DFT results

K2MgZnAu2Se4 (space group No. 21)
functional: HSE
remark: doubtful: the cell and its end members may not have kept one structure
enthalpy of mixing ΔH_mix from the P2/c end members KMgAuSe2 and KZnAuSe2: 5.128 meV per atom